{"compound": "C₂MgSiZr₄", "space_group": "P6̄m2, #187", "method": "DFT (PBEsol)", "bulk elastic modulus [GPa]": 114}
{"compound": "ordered Ca₀.₂₅Ba₀.₇₅", "space_group": "Fm3̄m, #225", "method": "DFT (PBEsol)", "bulk elastic modulus [GPa]": 10}
{"compound": "CaS₂", "space_group": "I4/mcm, #140", "method": "DFT-LDA", "bulk elastic modulus [GPa]": 69}
{"compound": "C₄Si₂TaW", "space_group": "P3m1, #156", "method": "DFT (PBEsol)", "bulk elastic modulus [GPa]": 226}